Calculated properties

With PET-OMAD-S (machine-learned potential), we obtain for hexagonal WP [P6_3/mmc] (initial structure: NiAs type) a total energy with respect to the Pnma structure of 48.59 meV atom⁻¹.

With r²SCAN+SOC, we obtain for orthorhombic AgTlTe [Cmcm] (remark: doubtful: it includes the strain energy of another functional's geometry) a total energy with respect to the Pnma structure of 9.22 meV atom⁻¹.

Calculations on rutile SnO2 with SevenNet-l3i5 (machine-learned potential) yield a total energy with respect to the Pnma structure of -137.3 meV atom⁻¹.

Calculations on anatase-type ZrO2 [I4_1/amd] with rigid-ion Morse (force field) yield a total energy with respect to the Pnma structure of -148.6 meV atom⁻¹.